DFT results

## parallel WSi2N4 bilayer in the intermediate stacking midway from AbBcBbA BcCaCcB to AbBcBbA CaAbAaC, under a vertical pressure of 2 GPa, sites lettered from the bottom, anions in capitals
rev-vdW-DF2 results
remark: not checked against measurements
energy (enthalpy) relative to AbBcBbA BcCaCcB stacking: 18.83 meV per unit cell
interlayer spacing between the facing atomic planes: 2.907 Å